1. ordered PbSe0.375S0.375Te0.25 (No. 22): EV93 (remark: doubtful) harmonic average of the effective mass of holes over crystal directions 0.131 mₑ